| Crystal | Symmetry | System | Theory | N(E) within ~0.4 eV of EF [states/eV per atom] |
|---|---|---|---|---|
| AgCu2Al | Pm | gold replacing silver (AuAg) (next to 2 Ag, 5 Al and 5 Cu), Au doping level: 25% | GGA-PBEsol | 0.270 |